DFT results

reaction SiH2I2* → SiHI2* + H* on Si-terminated IrSi(011) (axes b < a < c) precovered with 4.4 PF3 per nm², 1.57 nm² surface supercell / optB88-vdW//rev-vdW-DF2 (remark: the same calculation in rev-vdW-DF2 missed its lab check on clean surfaces' barriers; an adsorbed state may be short-lived; the barrier may be too low, as DFT didn't follow the whole path) / reverse activation barrier from the separately adsorbed products: 1.29 eV